Q: What does r2SCAN+rVV10 give for a Ta atom (in C8H24N4Ta; bonded to 4 N, and to 2 Ir of the surface) of the adsorbed product of the step Ta(NMe2)5 → Ta(NMe2)4* + NMe2* on clean (111) surface of iridium (surface concentration Γ = 0.98 nm⁻²) (remark: the product may have lower forms)?
A: The distance from Ta to its nearest bonded N neighbour is 2.02 Å, the max. Ta-N bond distance is 2.31 Å, the minimum adsorbate–substrate bond length d(Ta–Ir) is 2.66 Å, the longest Ta–Ir(surf) bond length is 2.70 Å and the vertical distance above the highest heavy atom of the adsorbate-free surface is 2.4 Å.

Q: What does r2SCAN+rVV10 give for a surface Ta atom (bonded to 3 N, and to 2 F of the adsorbate; 0.1 Å above the adsorbate-free surface's top heavy atom) beside reacted MoF6 (split into F4Mo (on Ta) and 2 × F (on Ta)) on bare θ-TaN(0001), ending in Ta (coverage 1.12 per nm²) (remark: the surface is metastable, as it has a lower form; other products may be lower)?
A: The distance from Ta to its nearest bonded N neighbour is 2.24 Å, the max. Ta-N bond distance is 2.28 Å, the minimum substrate–adsorbate bond length d(Ta–F) is 2.09 Å and the longest Ta–F bond length to the adsorbate is 2.34 Å.